Na₆ZnAl₂ in C2/m
functional: SevenNet-l3i5 (machine-learned potential)
Debye temperature (elastic): 217.8 K

ordered Si₀.₅Ge₀.₅S₂ in Pbcm, 2 + 2 superlattice
functional: PBE+D3(BJ)
ΔHf: -0.56 eV/atom

Ta2Zr2Si3Ge in Pm
functional: MACE-MPA-0 (machine-learned potential)
remark: doubtful: it relaxed to a cell whose proportions differ from the given one's by over 8%
polycrystalline shear modulus in the Voigt-Reuss-Hill approximation: 62.43 GPa
aggregate Young's modulus Y (VRH): 160.4 GPa
largest normal-mode wavenumber at the simulation cell's Brillouin-zone center: 313.2 cm^-1
ν (Hill average): 0.285
longitudinal sound velocity vl (polycrystalline): 4.971 km s⁻¹
polycrystalline transverse sound velocity: 2.726 km s⁻¹

cubic LaAlO3 in Pm-3m
functional: PBEsol+D3
calculated VBM–CBM gap: 3.42 eV
measured: LaAlO3 (amorphous): band gap = 5.6 eV

AlInGa2Sb4 in P222, 1 + 1 superlattice
functional: r2SCAN meta-GGA
density ρ: 6.486 g/cm^3
avg. NN distance rNN: 2.859 Å
cell parameter a: 3.157 Å
length of lattice vector b: 7.866 Å
unit-cell edge length c: 7.921 Å
mean interatomic distance between indium and its 6 nearest neighbouring atoms: 3.057 Å

ordered Sn₀.₅Ge₀.₅S₀.₂₅Se₀.₇₅ in Pm, 2 + 2 superlattice
functional: rev-vdW-DF2
electron band mass: 0.41 m_0

CoRhNi2Cu2 in P3m1, 2 + 2 superlattice
functional: DFT-LDA
remark: doubtful: it includes the strain energy of another functional's geometry
ΔHf: 0.10 eV/atom

ordered MnSb₀.₅As₀.₅ in P-6m2, 1 + 1 superlattice
functional: r2SCAN meta-GGA
net spin moment: 1.58 Bohr magnetons per atom